First-principles data

rev-vdW-DF2 run on solid Al(C2H6Te)Br3 (C2H6Te has SMILES C[Te]C), molecular crystal, space group Pbcm, 4 formula units per primitive cell (remark: this method missed its lab check on differences between like compounds; this functional's sublimation energies depend on the pseudopotentials) finished: static sublimation energy (no vibrations) = 110.2 kJ/mol, sublimation enthalpy at 298 K = 105.1 kJ/mol, energy to separate the crystal into unrelaxed molecules = 126.9 kJ/mol, energy change of a free molecule on relaxing from its shape in the crystal = -16.7 kJ/mol
rev-vdW-DF2 run on Ti(NH₂)I₄ on N/Ti-terminated TiN(100) finished: shortest bond from adsorbate Ti to surface N = 2.14 Å, shortest bond from adsorbate Ti to surface Ti = 3.06 Å, shortest bond from adsorbate I to surface Ti = 2.81 Å, shortest bond from adsorbate N to surface Ti = 2.10 Å, longest Ti-I bond length within the adsorbate = 2.85 Å, Ti-N bond length within the adsorbate = 2.08 Å
PBE0-D3(BJ)/SMD//B3LYP-D4 with no outer waters run on aqueous conversion of [Co(C3H4N2)2(H2O)4]²⁺ (octahedral, quartet, ligand bound by 2 ring N, protonated at ring N ×2) to [Co(C3H4N2)2(H2O)2]²⁺ (tetrahedral, quartet, ligand bound by 2 ring N, protonated at ring N ×2), balanced by liquid water; ligand, in any protonation state: imidazole (remark: not checked against measurements) finished: standard Gibbs energy change at 25 °C = 12.5 kJ/mol
transition-state theory on r2SCAN+rVV10 run on bare Cu(111), bis(ethylcyclopentadienyl)ruthenium adsorbed on a full inhibitor layer of methanesulfonic acid (bound by MeSO3H → CH3SO3* + ½ H2; 5.4 per nm²), less one molecule per cell,, 1.48 nm² cell (remark: not checked against measurements; the reference layer relaxed to a lower form; with estimated vibrations) finished: Arrhenius activation energy of molecular desorption (250 °C) = 0.73 eV, log10 of the prefactor of molecular desorption in s⁻¹ (250 °C) = 18.2, log10 of the rate constant of molecular desorption in s⁻¹ (150 °C) = 9.6, log10 of the rate constant of molecular desorption in s⁻¹ (250 °C) = 11.2, log10 of the rate constant of molecular desorption in s⁻¹ (350 °C) = 12.3
r2SCAN on r2SCAN+rVV10 geometries run on uncovered (110) face of tungsten, reacted AsH3 (split into As (on W) and 3 × H (on W)), surface concentration Γ = 0.88 nm⁻² (remark: other products may be lower) finished: work function with the adsorbate = 4.90 eV
transition-state theory on optB88-vdW//r2SCAN+rVV10 run on methylated a-SiO₂ representing SiOCH, with surface densities of 2.8 nm⁻² for Si-CH₃ and 1.4 nm⁻² for OH, reaction O-H* + RuCp2 → O-Ru(C5H5)* + CpH (RuCp2 = bis(cyclopentadienyl)ruthenium) at a full inhibitor layer of bis(dimethylamino)dimethylsilane (bound by SiMe2(NMe2)2 + H* → SiC4H12N* + C2H7N; 0.7 per nm²), supercell area 1.45 nm², p_gas = 10 Pa (remark: not checked against measurements; one patch of a glass that a learned potential made; the slab may have a lower form; with estimated vibrations) finished: Arrhenius activation energy of the reaction from the adsorbed state (250 °C) = 2.21 eV, log10 of the rate constant of the reaction from the adsorbed state in s⁻¹ (250 °C) = -9.3, log10 of the reverse rate constant in s⁻¹ (250 °C) = 6.8, Arrhenius activation energy of desorption of the gaseous product (250 °C) = 1.44 eV, log10 of the rate constant of desorption of the gaseous product in s⁻¹ (250 °C) = 4.7, log10 of the reaction probability per collision (250 °C) = -21.0
rev-vdW-DF2 run on SiCl₃N(CH₃)₂(ads) on hex. MoSi₂(101̄1) (Si-term.) (remark: this method missed its lab check on binding energies) finished: harmonic free energy of adsorption at 10 Pa (200 °C) = 0.68 eV, harmonic free energy of adsorption at 10 Pa (300 °C) = 0.95 eV, harmonic free energy of adsorption at 10 Pa (400 °C) = 1.21 eV
RPBE//rev-vdW-DF2 run on reaction Al(N(CH3)2)2(MeCp)* → Al(N(CH3)2)(MeCp)* + N(CH3)2* on Al/Sc-terminated Al3Sc(111) finished: activation barrier from the adsorbed reactant = 0.59 eV, energy of the transition state relative to the gas-phase reactant = 0.49 eV
scalar-relativistic ωB97M-V run on isolated Rb⁰–I⁰ atom pair, lowest-energy state found, with respect to the isolated atoms (remark: not checked against measurements) finished: interaction energy (1.3 Å apart) = 87.39 eV, interaction energy (1.4 Å apart) = 61.70 eV, interaction energy (1.5 Å apart) = 43.91 eV, interaction energy (1.6 Å apart) = 31.63 eV, interaction energy (1.8 Å apart) = 16.31 eV, interaction energy (2 Å apart) = 7.366 eV
PBEsol at r2SCAN's lattice run on 4H-SiC, F–F complex (Fᵢ–Fᵢ), 4H polytype, charge 0, C1 symmetry, local vibrational mode: the highest of 2, mainly a stretch of Si-F, in a phonon gap (remark: its lab check passed, but had no case like this) finished: harmonic wavenumber = 679 cm-1
optB88-vdW//rev-vdW-DF2 run on the reaction cyclo[CCCH2CH2CCHCHCH2]* → cyclo[CCCH2CHCCHCHCH2]* + H* on Rh(211) (remark: not checked against measurements) finished: reaction energy (each species adsorbed separately) = -0.06 eV
r2SCAN+rVV10 run on amorphous HfO₂ with 6.7×10¹⁴ F atoms/cm², ligand transfer F* + NbCl5 → Cl* + NbFCl4, which hands Cl to a top Hf atom (originally bonded to 5 F and 1 O), cell area 1.19 nm² (remark: one patch of a glass that a learned potential made; the surface is metastable, as it has a lower form) finished: zero-point correction to the activation barrier (from the adsorbed state) = -0.02 eV, zero-point correction to the transition-state energy (relative to the separated reactants) = 0.03 eV, zero-point correction to the adsorption energy before reaction = 0.05 eV